Simulation summary

Crystal  Symmetry  Case  Method  Remark  Result
K2LiAlP2  Ibam  Ba on K's site  r2SCAN with HSE06 band edges  further charges may be stable  spectral width of the emission at room temperature (h⁺ capture, initial q = 0) 0.31 eV
gallium(III) arsenide  -  Zn<sub>Ga</sub>–V<sub>Ga</sub> pair  HSE  Zn_Ga–v_Ga(0) can rearrange into a lower defect; the host may rearrange around Zn_Ga–v_Ga(0); Zn_Ga–v_Ga can rearrange into a lower defect  spin magnetic moment in the 0 charge state 2 μB
Cd<sub>2</sub>SeTe<sub>2</sub>Zn  Cmc2<sub>1</sub>, no. 36  Li<sub>Zn</sub> center  r2SCAN+rVV10 with HSE06 band edges  -  (0/−) thermodynamic transition level above the valence band edge 0.06 eV; (0/−) thermodynamic transition level below the conduction band edge 1.69 eV
lithium metaarsenate(100) slab  C2/c, no. 15  a half-occupied layer of Li termination above O, from the bulk band edges  r²SCAN  -  ionisation energy 6.55 eV
HfSiO4  I41/amd  Si on Hf's site next to interstitial H  HSE  some electrons of Si_Hf–H_i(-3) may be the host's own  spin magnetic moment in the -3 charge state 0 μB
Ni1.75Mg0.25V2O7  P21/c  random alloy  HSE  -  calculated electronic band gap 3.88 eV
Ga<sub>2</sub>Sc(110) slab  Cmmm, no. 65  Ga termination above Sc  r²SCAN  -  work function 4.08 eV
HgTe<sub>3</sub>Zn<sub>2</sub>  Cc, no. 9  H<sub>i</sub> center, Δμ at the growth limit of lowest defect ΔH<sub>f</sub>  r2SCAN+rVV10 with HSE06 band edges  -  defect formation energy with E<sub>F</sub> halfway between the VBM and CBM 1.82 eV
2H-tungsten disulphide  P6<sub>3</sub>/mmc, no. 194  V<sub>S</sub>–V<sub>S</sub> pair  HSE  shallow levels aren't counted  highest stable charge state 0 e
4H-silicon carbide  -  Cl<sub>C</sub>–C<sub>i</sub> pair  HSE  Cl_C–C_i(-1) has rearranged away from the named sites; shallow levels aren't counted  lowest stable q -1 e
potassium tellurite  P-3, no. 147  N<sub>O</sub> center  HSE  -  (3+/2+) thermodynamic transition level above the valence band edge 0.98 eV; (3+/2+) thermodynamic transition level below the conduction band edge 3.78 eV; (0/−) thermodynamic transition level above the valence band edge 2.63 eV; (0/−) thermodynamic transition level below the conduction band edge 2.13 eV
GeMn<sub>2</sub>  P6<sub>3</sub>/mmc, no. 194  dilute-limit Ga incorporation  r²SCAN  it replaces Ge; with a chemical potential of -0.36 eV for the replaced atom  solution enthalpy referenced to the pure solute element -0.59 eV
F<sub>7</sub>PSn  P1, no. 1  Li<sub>i</sub> center, Δμ at the growth limit of lowest defect ΔH<sub>f</sub>  r2SCAN+rVV10 with HSE06 band edges  further charges may be stable  defect formation energy of the +1 charge state for E<sub>F</sub> at the valence band edge -2.51 eV
hexagonal lanthana  -  Y<sub>La</sub>–V<sub>La</sub> pair  r²SCAN  -  complex binding energy (energy released on pairing) for (Y<sub>La</sub>–V<sub>La</sub>)′′′ formed from Y<sub>La</sub><sup>×</sup> + V<sub>La</sub>′′′ 0.04 eV
B<sub>24</sub>CMg<sub>2</sub>  P-4n2, no. 118  H<sub>i</sub> center  DD-RSH-CAM  -  (+/0) thermodynamic transition level above the valence band edge 2.38 eV; (+/0) thermodynamic transition level below the conduction band edge 1.13 eV; (0/−) thermodynamic transition level above the valence band edge 2.76 eV; (0/−) thermodynamic transition level below the conduction band edge 0.74 eV
beta-gallium(III) oxide  -  C<sub>O</sub>–Ca<sub>Ga</sub> pair  HSE  the host may rearrange around C_O–Ca_Ga(+1); the host may rearrange around C_O(+2)  complex binding energy (energy released on pairing) for (C<sub>O</sub>–Ca<sub>Ga</sub>)<sup>•</sup> formed from C<sub>O</sub><sup>••</sup> + Ca<sub>Ga</sub>′ 1.08 eV